DFT results

| Compound | Symmetry | System | experimental value | Method | Remark | Calculated smallest direct gap [eV] |
|---|---|---|---|---|---|---|
| orthorhombic Ti2PbBaO6 | Pmm2, #25 | -1% [001] uniaxial strain | - | DFT (PBEsol) | - | 2.114 |
| monoclinic AlGa2InP4 | Cm, #8 | (010) plane strained biaxially by +2%, remaining dimensions unchanged | - | GLLB-SC | - | 2.061 |
| TaNbO5 | Pmc21 | -1.2% biaxial strain in the (010) plane | - | HSE06@PBE | - | 4.642 |
| tetragonal HfAl2MgO6 | P4/mmm, #123 | - | - | HSE06@PBE | - | 4.711 |
| tetragonal TiZrSr2O6 | P4/mmm, #123 | - | - | DFT (PBE) | - | 2.420 |
| trigonal AlGaIn4N6 | P3m1, #156 | - | - | PBE0 | - | 1.790 |
| LaAgTa2O7 | I-4m2 | -3% uniaxial strain along [110] | - | HSEsol | - | 2.683 |
| SrPbZr2O6 | Pmm2 | at 7.5 GPa | - | HSE06@PBE | - | 5.024 |
| rutile SnO2 | P4_2/mnm, #136 | - | band gap 3.5 eV (approximate) | GW (G0W0 from PBE) | - | 1.966 |
| cubic YbTe | Fm-3m, #225 | - | - | HSE06 hybrid DFT | 4f levels left out | 3.143 |
| rhombohedral In2O3 | R3m, #160 | - | In2O3 (Ia-3): band gap 2.61 eV | HSE06@PBE | - | 2.425 |
| Hf4Se3S5 | - | two-dimensional (2D) nanosheet, both in-plane lattice constants changed by -2.4% | - | HSE06@PBE | - | 1.121 |
| HfZrGe2O8 | I-4 | +1.6% biaxial strain in the (001) plane | - | revTPSS | - | 3.821 |
| Pb3Nb2SnO9 | Pm | - | - | HSE06 hybrid DFT | - | 3.106 |
| tetragonal AgNaCl2 | P4/mmm, #123 | - | - | HSE06@PBE | - | 4.642 |
| orthorhombic NbAlPb2O6 | Pmm2, #25 | biaxially strained by -1.5% in the (001) plane | - | HSE06@PBE | - | 3.128 |
| AlB5N3Sb3 | C2 | - | - | HSE06@PBE | - | 1.450 |
| tetragonal ZnPb2Cl6 | I4/mmm, #139 | - | - | HSE06@PBE | - | 4.005 |
| greenockite (CdS) | - | - | band gap 2.4 eV (295 K) | DFT-LDA | - | 0.923 |
| tetragonal Zr2CaBaO6 | P4/mmm, #123 | - | - | HSE06@PBE | - | 5.453 |
| SnGeSi14 | P-42m | +0.8% biaxial strain in the (001) plane | - | HSE06@PBE | - | 0.833 |
| half-Heusler BiNiY | - | - | - | DFT (PBE) | - | 0.431 |
| orthorhombic Zr2SrBaO6 | Cmcm, #63 | (001) plane strained biaxially by +1.6%, remaining dimensions unchanged | - | HSE06@PBE | - | 5.224 |
| rhombohedral GaIn3Cd2O8 | R-3m, #166 | - | - | PW91 | - | 1.104 |